Within a mean-field microkinetic model on rev-vdW-DF2 (worse than guessing on published processes), Co on Co(0001) by thermal ALD, Co(Me-amd)2/N₂O (doses: 10 Pa for 2 s then 100 Pa for 10 s, with 5 s purges, Me-amd: N,N'-dimethylacetamidinate) (remark: this model missed its lab check; may miss an oxide, with no Hubbard U; the model has no sink for the precursor's carbon, so any that stays limits growth; saturation is unsure, as dense layers rebuild the surface; no growth of Co, with solid C favoured; that may be false, as this functional puts deposition too far uphill) is found to have a net growth per cycle (GPC) of Co at 100 °C of 0.00 atoms/nm² and a net growth per cycle (GPC) of Co at 200 °C of 0.038 atoms/nm². thermal ALD of CoSi2 on Co/Si-terminated CoSi2(110) from Co(CH2CHCH2)(CO)3, then Si3H8 (doses: 10 Pa for 2 s then 100 Pa for 10 s, with 5 s purges) was studied in a mean-field microkinetic model on rev-vdW-DF2 (worse than guessing on published processes) (remark: this model missed its lab check; the model has no sink for the precursor's carbon, so any that stays limits growth; no growth of CoSi2, with solid C favoured; that may be false, as this functional puts deposition too far uphill; not yet steady), where its net growth per cycle (GPC) of Co at 100 °C equals 0.015 atoms/nm² and its net growth per cycle (GPC) of Si at 100 °C equals 0.030 atoms/nm².